[r2SCAN and r2SCAN+rVV10] tetragonal Sr2Ca2Bi2Se (I4/mmm): low-frequency dielectric constant = 41.3
[r2SCAN meta-GGA] ZnGaAsS (R3m): low-frequency dielectric constant = 11.0
[r2SCAN meta-GGA] monoclinic Cd3O2Cl2 (P2_1/c): low-frequency dielectric constant = 12.3
[r2SCAN meta-GGA] trigonal YMgCuP2 (P3m1): low-frequency dielectric constant = 20.8
[r2SCAN meta-GGA] triclinic MgAl2Si6O16 (P1): low-frequency dielectric constant = 4.5
[r2SCAN+U+rVV10 and HSE06] rhombohedral CoMn3O8 (R-3m): low-frequency dielectric constant = 13.6
[r2SCAN and r2SCAN+rVV10] KZnSb (P-6m2): low-frequency dielectric constant = 12.2
[r2SCAN and HSE06] monoclinic Sr2Cu(AsO4)2 (C2/m): low-frequency dielectric constant = 7.6
[r2SCAN+U and HSE06] tetragonal CrZrF6 (I4/mmm) (remark: has imaginary modes): low-frequency dielectric constant = 5.8
[r2SCAN+U+rVV10 and HSE06] fluckite (CaMn(HAsO4)2·2H2O): low-frequency dielectric constant = 6.5
[r2SCAN meta-GGA] monoclinic zinc oxysulfate (Zn3O(SO4)2) (P2_1/m) (remark: has imaginary modes): low-frequency dielectric constant = 9.9
[r2SCAN and r2SCAN+rVV10] triclinic BiAs2S4 (P1): low-frequency dielectric constant = 26.4